Simulation summary

We ran r2SCAN on a Ga atom (bonded to 4 O; 3.87 Å from the defect) at interstitial H (charge +1; as a hydroxyl; nearest metals Zn at 2.3 Å, Ga at 2.4 Å, Zn at 2.5 Å, Ga at 2.7 Å and Ga at 3.2 Å) in amorphous Ga-Zn-O with Ga:Zn = 2:1 (remark: not checked against measurements; a learned potential made the glass; includes a lasting rearrangement of the glass; without the cell's charged background, about 0.2 eV higher per unit of positive charge; with the core hole its sign may differ) and found that its initial-state Ga 1s core-level shift (CLS) from the mean Ga binding energy in the defect-free film is 0.31 eV and its Ga 1s binding energy shift in the initial-state approximation, relative to the same atom without the defect is 0.07 eV.

We ran r2SCAN on a Ga atom (bonded to 4 O; 2.82 Å from the defect) at interstitial H (charge -1; as H on metal; nearest metals Zn at 1.6 Å, Ga at 1.8 Å, Ga at 2.7 Å, Ga at 2.8 Å and Ga at 2.8 Å) in amorphous Ga-Zn-O with Ga:Zn = 5:1 (remark: not checked against measurements; a learned potential made the glass; usually not the lowest form at this charge; without the cell's charged background, about 0.2 eV higher per unit of positive charge; with the core hole its sign may differ) and found that its initial-state Ga 1s core-level shift (CLS) from the mean Ga binding energy in the defect-free film is 0.14 eV and its Ga 1s binding energy shift in the initial-state approximation, relative to the same atom without the defect is -0.09 eV.

When a Ga atom (neighbours O at 1.87, 1.88, 1.94 and 2.22 Å; H at 1.73 Å; nearest metal Zn at 2.99 Å; 1.73 Å from the defect) at an O vacancy holding two H (charge +2; as one H on metal and a hydroxyl; the missing O was bonded to 1 In, 1 Ga and 1 Zn; nearest metals Ga at 2.0 Å, In at 2.2 Å, Zn at 2.2 Å, Ga at 3.2 Å and Ga at 3.8 Å) in a-InGaZnO (In:Ga:Zn = 1:4:1) is calculated with r2SCAN (remark: not checked against measurements; a learned potential made the glass; without the cell's charged background, about 0.2 eV higher per unit of positive charge; with the core hole its sign may differ), the initial-state Ga 1s core-level shift (CLS) from the mean Ga binding energy in the defect-free film is 0.67 eV and the Ga 1s binding energy shift in the initial-state approximation, relative to the same atom without the defect is 0.61 eV.

When a Ga atom (bonded to 4 O; 2.73 Å from the defect) at interstitial H (charge -1; as a hydroxyl; nearest metals Ga at 2.4 Å, Ga at 2.5 Å, Ga at 2.7 Å, Ga at 2.7 Å and Ga at 2.8 Å) in a-Ga₂O₃ is calculated with r2SCAN (remark: not checked against measurements; a learned potential made the glass; metals trap two of the electrons; without the cell's charged background, about 0.2 eV higher per unit of positive charge; with the core hole its sign may differ), the initial-state Ga 1s core-level shift (CLS) from the mean Ga binding energy in the defect-free film is 0.16 eV and the Ga 1s binding energy shift in the initial-state approximation, relative to the same atom without the defect is 0.27 eV.